{"compound": "Zr3RuCu", "space_group": "Cmcm", "method": "DFT-r2SCAN", "real permittivity ε′ at 633 nm": -2.5, "ε2 at 633 nm": 25}
{"compound": "orthorhombic Pd₆Zn₅In", "space_group": "Cmmm, no. 65", "method": "DFT-r2SCAN", "real permittivity ε′ at 633 nm": -7.2, "ε2 at 633 nm": 8.8}
{"compound": "trigonal Y₂Au₄In₃", "space_group": "P3̄m1, no. 164", "method": "DFT-r2SCAN", "real permittivity ε′ at 633 nm": -19, "ε2 at 633 nm": 18}
{"compound": "tetragonal Ca₂Rh₄AgSb₃", "space_group": "P4̄m2, no. 115", "method": "DFT-r2SCAN", "real permittivity ε′ at 633 nm": -4.3, "ε2 at 633 nm": 14}
{"compound": "tetragonal ScZrZn", "space_group": "I4mm, no. 107", "method": "DFT-r2SCAN", "real permittivity ε′ at 633 nm": 0.78, "ε2 at 633 nm": 23}
{"compound": "orthorhombic La₄SbAs₃", "space_group": "Pmmm, no. 47", "method": "r2SCAN+rVV10", "real permittivity ε′ at 633 nm": 7.9, "ε2 at 633 nm": 8.5}
{"compound": "hexagonal SrMgAu", "space_group": "P6̄2m, no. 189", "method": "DFT-r2SCAN", "real permittivity ε′ at 633 nm": -11, "ε2 at 633 nm": 14}
{"compound": "orthorhombic BaBiO₃", "space_group": "Imma, no. 74", "method": "DFT-r2SCAN", "real permittivity ε′ at 633 nm": 2.1, "ε2 at 633 nm": 0.24}
{"compound": "cubic V₆FeSi", "space_group": "Pm3̄, no. 200", "method": "DFT-r2SCAN", "real permittivity ε′ at 633 nm": -6.1, "ε2 at 633 nm": 32}
{"compound": "RuO2", "space_group": "Pbcn", "method": "DFT-r2SCAN", "real permittivity ε′ at 633 nm": -3.8, "ε2 at 633 nm": 7.5}
{"compound": "Sc6Ni5Pd", "space_group": "Cmmm", "method": "DFT-r2SCAN", "real permittivity ε′ at 633 nm": -1.4, "ε2 at 633 nm": 6.9}
{"compound": "hexagonal BaMg₆Ga₄", "space_group": "P6̄m2, no. 187", "method": "DFT-r2SCAN", "real permittivity ε′ at 633 nm": -5.5, "ε2 at 633 nm": 38}
{"compound": "monoclinic ScPd₂Al₂", "space_group": "C2/m, no. 12", "method": "DFT-r2SCAN", "real permittivity ε′ at 633 nm": 0.86, "ε2 at 633 nm": 18}
{"compound": "orthorhombic Y₃Mg₂RhIr₂In", "space_group": "Amm2, no. 38", "method": "DFT-r2SCAN", "real permittivity ε′ at 633 nm": -2.2, "ε2 at 633 nm": 19}
{"compound": "cubic Ni₂TiIn", "space_group": "Fm3̄m, no. 225", "method": "DFT-r2SCAN", "real permittivity ε′ at 633 nm": 5.8, "ε2 at 633 nm": 22}
{"compound": "tetragonal NbRh₆Sn", "space_group": "P4/mmm, no. 123", "method": "DFT-r2SCAN", "real permittivity ε′ at 633 nm": 5.0, "ε2 at 633 nm": 38}
{"compound": "monoclinic BaPdPtBi₂", "space_group": "P2₁/m, no. 11", "method": "r2SCAN+rVV10", "real permittivity ε′ at 633 nm": -2.9, "ε2 at 633 nm": 10}
{"compound": "tetragonal SrRh₂SiAs", "space_group": "I4mm, no. 107", "method": "DFT-r2SCAN", "real permittivity ε′ at 633 nm": 1.2, "ε2 at 633 nm": 17}
{"compound": "trigonal Eu₃O(OH)₄", "space_group": "P3̄m1, no. 164", "method": "r2SCAN+rVV10", "real permittivity ε′ at 633 nm": 2.5, "ε2 at 633 nm": 1.9}
{"compound": "hexagonal Ba₃WN₃", "space_group": "P6₃/m, no. 176", "method": "r2SCAN+rVV10", "real permittivity ε′ at 633 nm": 6.0, "ε2 at 633 nm": 2.3}
{"compound": "Sr2Pt3Cu", "space_group": "R-3m", "method": "DFT-r2SCAN", "real permittivity ε′ at 633 nm": -1.4, "ε2 at 633 nm": 21}
{"compound": "orthorhombic SrNi₂Si", "space_group": "Pmmn, no. 59", "method": "DFT-r2SCAN", "real permittivity ε′ at 633 nm": -1.8, "ε2 at 633 nm": 16}
{"compound": "trigonal PdTi₃S₆", "space_group": "P3̄1c, no. 163", "method": "DFT-r2SCAN", "real permittivity ε′ at 633 nm": 5.9, "ε2 at 633 nm": 12}
{"compound": "CaNi2Sb2", "space_group": "P4/nmm", "method": "DFT-r2SCAN", "real permittivity ε′ at 633 nm": -1.7, "ε2 at 633 nm": 8.5}
{"compound": "orthorhombic Y₂Pt₂Zn", "space_group": "Immm, no. 71", "method": "DFT-r2SCAN", "real permittivity ε′ at 633 nm": -4.8, "ε2 at 633 nm": 15}
{"compound": "TaMoGaC", "space_group": "P-3m1", "method": "DFT-r2SCAN", "real permittivity ε′ at 633 nm": 0.05, "ε2 at 633 nm": 15}
{"compound": "monoclinic PaRuGa₂", "space_group": "P2₁/m, no. 11", "method": "DFT-r2SCAN", "real permittivity ε′ at 633 nm": 12, "ε2 at 633 nm": 27}
{"compound": "AgAuZn4", "space_group": "C2/m", "method": "DFT-r2SCAN", "real permittivity ε′ at 633 nm": -16, "ε2 at 633 nm": 19}
{"compound": "rhombohedral YSc₂Rh₉", "space_group": "R3̄m, no. 166", "method": "DFT-r2SCAN", "real permittivity ε′ at 633 nm": -11, "ε2 at 633 nm": 28}
{"compound": "TiNiSi-type LaPtSn", "method": "DFT-r2SCAN", "real permittivity ε′ at 633 nm": 4.0, "ε2 at 633 nm": 12}
{"compound": "CuAgAuZn3", "space_group": "P21/m", "method": "DFT-r2SCAN", "real permittivity ε′ at 633 nm": -22, "ε2 at 633 nm": 13}
{"compound": "tetragonal Ba₂Pt₄Ga₃Al", "space_group": "P4̄m2, no. 115", "method": "DFT-r2SCAN", "real permittivity ε′ at 633 nm": -9.7, "ε2 at 633 nm": 14}